Computed values

We ran MACE-MPA-0 (machine-learned potential) on Ag2CuIn4 (C2/m) and found that its G_VRH is 13.78 GPa, its Hill-averaged Young's modulus is 37.91 GPa, its Voigt-Reuss-Hill Poisson ratio ν_VRH is 0.376, its longitudinal wave velocity of the polycrystalline aggregate is 2.949 km s⁻¹, its polycrystalline transverse sound velocity is 1.317 km s⁻¹ and its Debye temperature from elastic constants is 157.7 K.
We ran MACE-MPA-0 (machine-learned potential) on Ca3Ni4Si4N3 (I4/mmm, #139) and found that its G_VRH is 44.10 GPa, its Hill-averaged Young's modulus is 113.9 GPa, its single-crystal elastic constant C11 is 111.5 GPa, its single-crystal elastic constant C12 is 55.81 GPa, its single-crystal elastic constant C13 is 83.59 GPa and its single-crystal elastic constant C33 is 214.5 GPa.
When Zn3Hg4STe6 (Cm) is calculated with PET-MAD-S 1.6 (machine-learned potential), the G_VRH is 17.99 GPa, the Hill-averaged Young's modulus is 47.54 GPa, the highest Gamma-point phonon wavenumber of the calculated cell is 244.8 1/cm, the Voigt-Reuss-Hill Poisson ratio ν_VRH is 0.321, the longitudinal wave velocity of the polycrystalline aggregate is 3.143 km s⁻¹ and the polycrystalline transverse sound velocity is 1.612 km s⁻¹.
We ran PET-OMat-S (machine-learned potential) on Rh2NiInC (P4/mmm, #123) and found that its G_VRH is 57.24 GPa, its Hill-averaged Young's modulus is 156.7 GPa, its single-crystal elastic constant C11 is 321.2 GPa, its single-crystal elastic constant C12 is 153.3 GPa, its single-crystal elastic constant C13 is 147.4 GPa and its single-crystal elastic constant C33 is 259.9 GPa.
When BaNiRuGe2 (I-4m2) is calculated with SevenNet-l3i5 (machine-learned potential) (remark: doubtful: it relaxed to a cell whose proportions differ from the given one's by over 8%), the G_VRH is 22.19 GPa, the Hill-averaged Young's modulus is 58.63 GPa, the single-crystal elastic constant C11 is 101.9 GPa, the single-crystal elastic constant C12 is 35.48 GPa, the single-crystal elastic constant C13 is 43.93 GPa and the single-crystal elastic constant C33 is 57.42 GPa.
When NbCoGe (P63mc, #186) is calculated with MACE-MPA-0 (machine-learned potential), the G_VRH is 74.60 GPa, the Hill-averaged Young's modulus is 199.9 GPa, the single-crystal elastic constant C11 is 334.3 GPa, the single-crystal elastic constant C12 is 184.5 GPa, the single-crystal elastic constant C13 is 163.6 GPa and the single-crystal elastic constant C33 is 229.7 GPa.
When Pd4Si (P4/nbm, #125) is calculated with PET-OMAD-S (machine-learned potential), the G_VRH is 47.51 GPa, the Hill-averaged Young's modulus is 131.1 GPa, the single-crystal elastic constant C11 is 264.4 GPa, the single-crystal elastic constant C12 is 166.2 GPa, the single-crystal elastic constant C13 is 136.8 GPa and the single-crystal elastic constant C33 is 235.7 GPa. In experiments on Pd4Si (amorphous), the shear modulus is 34.3 GPa and the Young's modulus is 88 GPa.
We ran MACE-MPA-0 (machine-learned potential) on Pd4Ag5 (I4/mmm) and found that its G_VRH is 39.17 GPa, its Hill-averaged Young's modulus is 105.3 GPa, its single-crystal elastic constant C11 is 177.3 GPa, its single-crystal elastic constant C12 is 62.67 GPa, its single-crystal elastic constant C13 is 96.83 GPa and its single-crystal elastic constant C33 is 142.3 GPa.
We ran PET-OMat-S (machine-learned potential) on ZnLaSn (I4/mmm, #139) and found that its G_VRH is 28.56 GPa, its Hill-averaged Young's modulus is 73.05 GPa, its Voigt-Reuss-Hill Poisson ratio ν_VRH is 0.279, its longitudinal wave velocity of the polycrystalline aggregate is 3.733 km s⁻¹, its polycrystalline transverse sound velocity is 2.067 km s⁻¹ and its Debye temperature from elastic constants is 229.3 K.
We ran SevenNet-l3i5 (machine-learned potential) on Fe3Co2Ni5 (P3m1) and found that its G_VRH is 88.19 GPa, its Hill-averaged Young's modulus is 233.7 GPa, its single-crystal elastic constant C11 is 362.0 GPa, its single-crystal elastic constant C12 is 192.6 GPa, its single-crystal elastic constant C13 is 120.8 GPa and its single-crystal elastic constant C33 is 412.9 GPa.
We ran MACE-MPA-0 (machine-learned potential) on BaVNiP2 (I-4m2, #119) and found that its G_VRH is 42.54 GPa, its Hill-averaged Young's modulus is 107.5 GPa, its single-crystal elastic constant C11 is 134.9 GPa, its single-crystal elastic constant C12 is 40.09 GPa, its single-crystal elastic constant C13 is 55.64 GPa and its single-crystal elastic constant C33 is 111.3 GPa.
We ran PET-OMAD-S (machine-learned potential) on SrMgAu5 (I-4m2, #119) and found that its G_VRH is 30.08 GPa, its Hill-averaged Young's modulus is 81.84 GPa, its single-crystal elastic constant C11 is 142.2 GPa, its single-crystal elastic constant C12 is 86.52 GPa, its single-crystal elastic constant C13 is 62.89 GPa and its single-crystal elastic constant C33 is 171.8 GPa.